Task: estimate the GGA-PBE result for F substituting for O in nitratine (NaNO3) [R-3c] (16.7% F).
Answer: calculated largest spacing between adjacent energy levels near the Fermi level 2.436 eV and calculated E_LUMO − E_HOMO 0.830 eV

Task: estimate the GGA-PBEsol result for CoAl (112̄0) [No. 166] (8.0 Å thick).
Answer: work function φ 4.2 eV

Task: estimate the HSE03 result for a 2D slab of Sb₂Te₃ [No. 166] (3-layer stack).
Answer: electron affinity (EA) 4.3 eV

Q: What does GGA-PBEsol give for the (010) surface of NbMo2 [Fmmm] (6.8 Å film)?
A: The average DOS within approximately ±0.2 eV of the Fermi level is 1.052 states/eV per atom.

Task: estimate the SevenNet-l3i5+D3(BJ) (machine-learned potential) result for Cd₂BrCl₃ [No. 42].
Answer: maximum phonon frequency at Γ (simulation cell) 255.7 cm^-1 and enthalpy of mixing ΔH_mix from the P4̄m2 end members CdCl₂ and CdBr₂ 2.261 meV atom⁻¹

Task: estimate the GGA-PBE result for InGaNAs (112̄0) [No. 156] (3.5 Å thick).
Answer: electron affinity (EA) 3.8 eV

Task: estimate the DFT-LDA result for Si4CGe3 [R3m].
Answer: average DOS within approximately ±0.4 eV of the Fermi level 0.095 states/eV per atom

Task: estimate the SevenNet-l3i5 (machine-learned potential) result for Pt₂Pd₃ (010) [No. 71] (7.9 Å thick).
Answer: E_surf 1.4 J/m^2

Task: estimate the GGA-PBE result for Sb substituting for Nb (site 1 of 2) in TaNbN2 [Cm] (1 in 6).
Answer: cell length a 7.796 Å, lattice constant b 2.965 Å, unit-cell parameter c 7.812 Å, average bond length at the dopant site (6 nearest neighbors) 2.427 Å and atomic volume change ΔΩ/Ω0 2.243 %

Task: estimate the PBE+D3(BJ) result for a Sb atom occupying a Se lattice site (next to 3 Ta) in TaWS₂Se₂ [No. 156] (x_Sb = 25%).
Answer: cell length a 3.249 Å, unit-cell parameter c 12.76 Å, average bond length at the dopant site (3 nearest neighbors) 2.997 Å and atomic volume change ΔΩ/Ω0 0.724 %

Task: estimate the HSE result for MgCd₂SeTe₂ [No. 156].
Answer: calculated largest spacing between adjacent energy levels near the Fermi level 1.659 eV and calculated E_LUMO − E_HOMO 1.659 eV

Q: What does GGA-PBE give for Sr₂SeS [No. 123]?
A: The compression modulus is 45 GPa.